Calculated properties

r²SCAN predicts that a freestanding 2.32-nm-thick (0001)-oriented thin film of hexagonal Ti [P63/mmc] (at 300 K, for charge transport in the [1-100] direction in a slab of 10 atomic planes) (remark: not checked against measurements; magnetic here, unlike the bulk, perhaps spuriously; functionals differ widely on its moments) has a ballistic Landauer conductance per unit width at μ − E_F = -0.2 eV of 14.8 G₀/nm, a ballistic Landauer conductance per unit width at μ − E_F = -0.1 eV of 15.0 G₀/nm, a ballistic Landauer conductance per unit width at μ − E_F = +0.1 eV of 19.4 G₀/nm and a ballistic Landauer conductance per unit width at μ − E_F = +0.2 eV of 24.9 G₀/nm.
PBEsol on rescaled r2SCAN geometries predicts that a freestanding 0.55-nm-thick (001)-oriented thin film of orthorhombic HfSi2 [Cmcm] (at 300 K, for charge transport in the [100] direction in a slab of 3 atomic planes) (remark: not checked against measurements) has a ballistic Landauer conductance per unit width at μ − E_F = -0.2 eV of 4.76 G₀/nm, a ballistic Landauer conductance per unit width at μ − E_F = -0.1 eV of 5.06 G₀/nm, a ballistic Landauer conductance per unit width at μ − E_F = +0.1 eV of 5.57 G₀/nm and a ballistic Landauer conductance per unit width at μ − E_F = +0.2 eV of 5.44 G₀/nm.